Simulation summary

At the RS-DDH level, CClN (No. 107) shows a computed smallest direct gap of 9.830 eV.
According to DFT-PBEsol, Ag₂AlTlS₄ (No. 82) has a computed smallest direct gap of 0.443 eV.
According to hybrid DFT (HSE06), dipotassium ditelluride (No. 55) (on the lattice of RbTe) has a computed smallest direct gap of 1.555 eV.
According to DFT-PBEsol, Mg₅HgS₄Se₂ (No. 156) (-4.5% biaxial strain in the (11-20) plane, other dimensions held) has a computed smallest direct gap of 1.382 eV.